Simulation summary

## (0001)-oriented β-Si3N4 with 6.0 NH2 and 6.0 NH surface species per nm², band of the rock of CH2 bonded to two C (mixed with the bend of CH bonded to two C and Ru; the lower in wavenumber of 2 such; one mode per cell) at the reacting site after the step Ru(chd)(CO)3 → Ru(chd)(CO)2* + CO (chd = 1,3-cyclohexadiene), computational cell 1.5 nm² in area
r²SCAN+rVV10 results
remark: the product may have lower forms
fraction of the band's vibrational character from the assigned motion: 55 %

## H2O(ads) → OH(ads) + H(ads) on Al-terminated D023-ZrAl3(110)
harmonic transition-state theory on optB88-vdW//rev-vdW-DF2 results
remark: the same calculation in rev-vdW-DF2 missed its lab check on barriers
log10(kf/s⁻¹) at 200 °C: 10.0
log10(kf/s⁻¹) at 300 °C: 10.4
log10(kf/s⁻¹) at 400 °C: 10.7
log10 of the reverse reaction rate per site in s⁻¹ at unit coverages and 300 °C: -2.1
log₁₀ of the surface reaction probability per collision from the gas phase at 300 °C: -0.3

## CoCp(CO)2 adsorbed on aminated monoclinic HfO2(001), with 3.8 bridging NH2 and 3.8 bridging OH per nm², 0.95 intact molecules per nm²
HSE06-D3//r²SCAN+rVV10 results
remark: not checked against measurements; the surface is metastable, as it has a lower form; at best metastable, as a reacted form is lower in r2SCAN+rVV10
adsorption energy E_ads (negative = exothermic): -0.80 eV

## bilayer of a-Hf0.5Zr0.5O2 on top of a-SiO2, Si atom (bonded to 4 O at 1.57 to 1.73 Å; 2.1 Å from the defect's centre; 1.6 Å into the amorphous SiO2 from the interface) at an O vacancy (charge +2; 3.1 Å into the amorphous SiO2 from the interface) in a stack
r²SCAN ΔSCF on HSE06 geometries results
remark: atoms' shifts narrowly missed their lab check; one small model of the interface; includes a wider rearrangement of the stack; the frozen core made Si's shifts 12% too large in test molecules
Si 2p binding energy shift relative to the average inside the defect-free amorphous SiO2: 0.70 eV

## germanium telluride (GeTe) [#160], polar rhombohedral, pulled along [10-1-1], all other stress components relaxed to zero
r2SCAN meta-GGA results
remark: on a k-mesh that may miss the band edges
calculated Eg at 6.9% strain in tension: 0.36 eV
calculated Eg at 7.5% strain in tension: 0.33 eV
calculated Eg at 8.8% strain in tension: 0.28 eV
calculated Eg at 10% strain in tension: 0.24 eV
calculated Eg at 12.5% strain in tension: 0.16 eV

## bare Ta(110) substrate, ordered monolayer of the phosphonic acid C11H25O3P (R-PO(OH)2 → RPO3H* + ½ H2, R = undecyl), 3.72 × 10¹⁴ molecules/cm², 2 per cell
BEEF-vdW on rev-vdW-DF2 geometries results
remark: not checked against measurements
per-molecule reaction energy ΔEr (from the uncoated surface and gaseous reactant, ΔEr < 0 favorable): -3.38 eV
work function of the bare surface: 5.00 eV

## amorphous In-Ga oxide (In:Ga = 1:2), H atom (neighbours Ga at 1.60 Å (which has 3 O), In at 2.05 Å (5 O), Ga at 2.12 Å (4 O); nearest O at 2.47 and 2.47 Å) at an O vacancy holding one H (charge +1; as H on metal; the missing O was bonded to 1 In and 2 Ga; nearest metals Ga at 1.8 Å, Ga at 1.9 Å, In at 2.1 Å, Ga at 3.0 Å and Ga at 3.3 Å)
LAK on r²SCAN geometries results
remark: such values missed their lab check, which had only other elements; a learned potential made the glass
C_Q (e²qQ/h) of ²H: 0.077 MHz
electric field gradient asymmetry parameter: 0.47

## free monolayer of h-BN, one impact of a neutral 35 eV Ar atom, incident along the normal, aimed at a point 0.1 Å from the highest B atom, on a line that passes 0.10 Å from B at the top and 1.38 Å from N at the top, slab at 0 K
r²SCAN molecular dynamics results
remark: one trajectory, not a mean
max. Ar depth relative to the highest host atom (positive below, negative above): -0.60 Å
smallest projectile–B internuclear distance during the collision: 1.31 Å
smallest projectile–N internuclear distance during the collision: 1.89 Å
highest recoil energy among the slab's boron atoms: 9.66 eV
highest recoil energy among the slab's nitrogen atoms: 4.54 eV

## amorphous Zn2SiO4, reaction Si-O + NH3 → Si-NH2 + H-O of one molecule with one Si-O bond, at one 1.61 Å bond picked as typical, with the attacked Si bonded to 4 O, and the leaving O to 1 Si and 2 Zn at angles of 108° and 143° to the bond, before the molecule comes
r²SCAN+rVV10 results
remark: a learned potential made the glass
Bader charge on the attacked Si atom: 3.22 e
Bader effective charge of the departing O atom: -1.48 e

## amorphous 2:1:3 indium-gallium-zinc oxide, O atom (bonded to 3 In and 1 Zn at 1.97 to 2.25 Å), quenched structure 4, no defects
r²SCAN with semicore states results
remark: such values missed their lab check; a learned potential made the glass
C_Q(¹⁷O): -2.43 MHz

## an O vacancy with added H near the interface of amorphous Al2O3 on β-Ga2O3(-201), 3.1 Å into the amorphous Al2O3 from interface 1
TASK results
remark: one site in one model; one charge is only metastable; the passivant doesn't stay bonded at the defect; includes a wider rearrangement of the stack; its depth differs with its charge; the same calculation in HSE06 missed its lab check
E(+3/+2) − EV(β-Ga2O3): 5.14 eV

## hydroxylated (0001) surface of α-Al2O3 with a bridging OH density of 15.3 nm⁻², C atom (in CH3In; bonded to 3 H and In) of the adsorbed product of the step O-H* + O-InMe2* → (O)2InMe* + CH4 (earlier: InMe3 binds at O-H and loses Me as CH4), coverage 0.73 × 10¹⁴ cm⁻²
r²SCAN ΔSCF on r²SCAN+rVV10 geometries results
remark: its lab check passed, but had no case like this; the product may have lower forms
C 1s core-level binding energy (CLBE, from the surface's pre-adsorption vacuum level, aligned to one measured peak): 288.56 eV

## antimony telluride (Sb2Te3), recoiling Te atom, tetradymite structure, site with 6 Sb neighbours, 140 atoms, T = 0 K, r2SCAN+rVV10 lattice, knock-on along [0.66 -1 0.34 -0.02] at 48° to the closest bond direction, path passing 0.9 Å from the Te atom 4.2 Å ahead, one run, E_PKA = 15.7 eV
PBEsol on r²SCAN geometries results
remark: not checked against measurements
excess potential energy ΔE_pot over the pristine lattice at the trajectory's highest-energy snapshot: 10.36 eV

## w-Al0.67Sc0.33N:Y with Y at 16.7% of cation sites, (0001) film, -3% biaxial strain, Al24Sc16Y8N48 SQS cell, homogeneous polarization switching via the h-BN-like structure
r2SCAN meta-GGA results
½ΔP on switching, c-axis component: 111.9 μC/cm²

## near-surface B out-diffusion in Cu(100), B areal density 1.7 nm⁻², from the energetically preferred site 2.15–4.3 Å below the surface to that in the top 2.15 Å
r²SCAN+rVV10 on rescaled rev-vdW-DF2 geometries results
remark: not checked against measurements; a whole plane shifted sideways, so it may depend on the slab's size
overall activation energy (no ZPE): 0.66 eV

## TiAlN2 [I41/amd], C trapped at a vacancy of Al, C next to 1 N, host N displaced off the lattice sites, including the vacancy's formation, C taken from diamond, removed Al referred to the pure element
RPBE on rescaled r²SCAN geometries results
remark: not checked against measurements; a site further from the vacancy may bind it more
solution energy without ZPE correction: 5.20 eV

## AuAl2 [Fm-3m], Mn on Au's site
RPBE on r²SCAN geometries results
remark: not checked against measurements
solution energy of Mn relative to bulk Mn and bulk Au: 1.71 eV

## LaCl3 (10-10) surface, reaction La* + 3 Cl* + PF3(g) → La vacancy + LaCl3(PF3)(g) at a top La atom (originally bonded to 8 Cl), periodic surface cell, 1.96 nm² in area
RPBE//r²SCAN+rVV10 results
remark: not checked against measurements
energy change of the overall reaction per etched atom: 2.12 eV

## gas-phase dissociative ionization e⁻ + LaH(NEtMe)2 → La(NEtMe)2 + H⁺ + 2 e⁻
B2GP-PLYP-D3(BJ)//ωB97X-D3(BJ) results
remark: not checked against measurements
thermodynamic threshold (T = 0 K): 16.41 eV

## magnesium oxide (MgO) [#225], Li_Mg-V_Mg pair, charge 0, spin 1/2, about C2v symmetry, nucleus: O with 1 O at 1.33 Å, 1 Li at 2.07 Å and 2 Mg at 2.32 Å, with the most spin, mean of 2 alike
r²SCAN on HSE06 geometries results
net spin within the atom's Voronoi cell: 0.446 electrons

## 3C-SiC(001) 2×1 covered by H, reaction Al(CH3)3(g) + H* → Al(CH3)2* + CH4(g) (exchange with a surface group; the two bonds swap partners) at a surface Si atom, slab model with a 1.52 nm² lateral cell
transition-state theory on rev-vdW-DF2//r²SCAN+rVV10 results
remark: not checked against measurements
lg(k/s⁻¹), adsorbed state → TS, at 1100 °C: 8.3
lg(k/s⁻¹), adsorbed state → TS, at 1350 °C: 9.0

## titanium silicon carbide (Ti3SiC2) [#194], O_i migration, ground state O_C with the C atom pushed out, fast direction lying in (001), p(H2O) = p(H2) = 1 bar, infinite dilution, compound formation suppressed
RPBE + harmonic transition-state theory on rescaled r²SCAN geometries and vibrations results
remark: not checked against measurements; the lowest interstitial has a host atom off its site, which may take a high barrier to reach; reaching this path from the most stable site may cost more
log10 permeability in atoms/(m·s) at 100 °C: 4.7
log10 permeability in atoms/(m·s) at 400 °C: 11.7
log10 permeability in atoms/(m·s) at 800 °C: 15.1

## single yttrium atom on the (0001) face of hafnium
transition-state theory on RPBE with PBEsol's prefactor results
remark: the same calculation in r2SCAN+rVV10 missed its lab check on barriers; the slab's magnetism may be an artefact
per-path rate constant for hopping in the lowest-barrier direction at 25 °C: 5.2e+10 s⁻¹

## In 4-mer on clean Si(100) reconstructed p(2×2) with buckled dimers, most stable three-dimensional or standing geometry
r²SCAN+rVV10 results
min. d(In–In), intracluster: 2.90 Å
distance to the nearest surface Si atom: 2.61 Å
net Bader charge of the cluster: 0.76 e
net spin magnetization of the cluster by Hirshfeld partitioning: 0.0 μ_B
adhesion energy relative to the free cluster frozen in its supported geometry (positive = bound): 5.79 eV

## amorphous In-Ga-O with In:Ga = 2:1, O atom (bonded to 4 In; 3.11 Å from the defect) at an O vacancy holding one H (charge -1; as H on metal; the missing O was bonded to 1 In and 2 Ga; nearest metals In at 1.7 Å, Ga at 1.9 Å, Ga at 2.4 Å, In at 3.2 Å and Ga at 3.4 Å)
HSE06 on r²SCAN geometries results
remark: such values missed their lab check; a learned potential made the glass; it may ionize in a larger cell; metals trap two of the electrons, and in HSE06 such forms are almost never as stable as charge +1
C_Q(¹⁷O): -1.00 MHz

## HfSiO4/Si(001) interface with a nearby oxygen vacancy, 0.7 Å into the amorphous HfSiO4 from interface 2, the lower (001) face of Si against HfSiO4, total charge +1, reaction: H in the O vacancy → the vacancy + H on a nearby anion
HSE06 + transition-state theory with a kT/h prefactor results
remark: one path at one site in one model; not checked against measurements
lg(kf/s⁻¹), ZPE-corrected, at 125 °C: -11.8
lg(kf/s⁻¹), ZPE-corrected, at 400 °C: -1.5
zero-point-corrected log10 of the reverse reaction rate in s⁻¹ at 125 °C: 2.0
zero-point-corrected log10 of the reverse reaction rate in s⁻¹ at 400 °C: 6.7

## zinc-blende GaAs [F-43m], Sn on Ga's site next to interstitial H, charge +1, spin 1/2, about C3v symmetry, nucleus: As with 3 Ga at 2.47 Å and 1 Sn at 2.60 Å, 2.6 Å from the atom with the most spin, mean of 3 alike
DD-PBE0 on HSE06 geometries results
remark: this charge is never the stable one
quadrupole coupling constant e²qQ/h of ⁷⁵As: 59.2 MHz
net spin within the atom's Voronoi cell: 0.072 electrons

## OH⁻ attack on a SiF3-OSiH3 cluster representing SiO2 with Si–O bond rupture in aqueous medium, 2 additional explicit water molecules, 1 M etchant, associative pathway, not the lowest path found
DLPNO-CCSD(T)/CBS//B3LYP-D4 plus ωB97M-V/SMD solvation results
remark: this method missed its lab check; rough, as a constrained structure stands in for a saddle
Gibbs free energy of activation ΔG‡ at 25 °C for the greatest climb from the reactants or any previously reached minimum: 78.9 kJ mol⁻¹

## Ta on the W site at the (103)[010] symmetric tilt grain boundary in C11b WSi2, one solute per 1.00 nm² of boundary area
RPBE results
remark: not checked against measurements
ΔW_sep per solute atom (Rice-Wang), solute at the most stable site of either fracture surface, negative for embrittlement: -0.24 eV

## SiO2 on the polar faces of 4H-SiC, added N atom (bonded to 1 C at 1.62 Å and 3 Si at 1.90 to 1.96 Å; 0.1 Å into the 4H-SiC from the interface at the Si face (0001) of 4H-SiC) at a C dangling bond (backed by three Si, a C adatom over a second-layer C) with N in place of the C (charge +2; 0.1 Å into the 4H-SiC from the interface at the Si face (0001) of 4H-SiC) in a stack
HSE06 hybrid DFT results
remark: one small model of the interface
ground-state IAO charge of N: -0.62 e

## wurtzite gallium nitride, Li_Ga-Mg_Ga pair, μ_tot(q = 0) = 1 μB, μ_tot(q = -1) = 2 μB, q = -1 in a metastable atomic configuration
r2SCAN meta-GGA results
remark: the spin is unsure
ΔQ (0/-1): 3.41 amu^½ Å
largest shift in atomic position between the relaxed 0 and -1 charge states: 0.32 Å

## reaction Ti(CH3)2Cp2* → Ti(cyclo[CCHCHCHCH])(CH3)2(Cp)* + H* on N/Ti-terminated TiN(100)
r²SCAN+rVV10//rev-vdW-DF2 results
remark: this method puts whole depositions too far uphill
reaction energy relative to isolated adsorbed species, without coadsorbate interactions: 0.03 eV